the gas-phase protolysis Ir(acac)(CO)2 + CH3SH → Ir(CH3S)(CO)2 + Hacac, Hacac: acetylacetone (enol), acac: acetylacetonate by ωB97X-D3(BJ) => activation entropy at 298 K and 1 bar (from separated reactants, singlet path) -159.9 J/(mol K), zero-point contribution to the activation enthalpy (from separated reactants, singlet path) -5.0 kJ/mol
vapor-phase oxidative addition Rh(Me-amd)(CO)2 + SiH2Cl2 ⟶ Rh(Me-amd)(SiH2Cl)Cl(CO)2, Me-amd: N,N'-dimethylacetamidinate by ωB97X-D3(BJ) => activation entropy at 298 K and 1 bar (from separated reactants, singlet path) -190.6 J/(mol K), zero-point contribution to the activation enthalpy (from separated reactants, singlet path) 3.3 kJ/mol
bimolecular gas-phase exchange Sn(CH3)4 + SiCl(CH3)3 → Sn(CH3)3Cl + Si(CH3)4 by ωB97X-D3(BJ) => activation entropy at 298 K and 1 bar (from separated reactants, singlet path) -166.8 J/(mol K), zero-point contribution to the activation enthalpy (from separated reactants, singlet path) 4.3 kJ/mol
the gas-phase insertion Ti(CH3)Cl3 + SiCl2 → Ti(SiCl2CH3)Cl3 by ωB97X-D3(BJ) => activation entropy at 298 K and 1 bar (from separated reactants, singlet path) -150.0 J/(mol K), zero-point contribution to the activation enthalpy (from separated reactants, singlet path) 1.0 kJ/mol